DFT results

We ran r2SCAN on the B–vacancy complex (B(Si)–V(C)) in 4H-SiC (4H structure, net charge 0, Cs-symmetric geometry) and found that its mean separation of the defect's boron atom from 3 neighbouring carbon atoms is 1.639 Å and its net μ_spin is 1 μB.